(100) La2GeS surface (I41/amd) by r²SCAN (remark: on (100), next to Ge and La) => energy barrier for dissociating gaseous H2 on the surface (r²SCAN) 0.265 eV, r2SCAN E_act for H2_ads dissociation 0.41 eV, adsorption energy ΔE_ads of H2 dissociated into neighboring fragments, calculated with r2SCAN -0.14 eV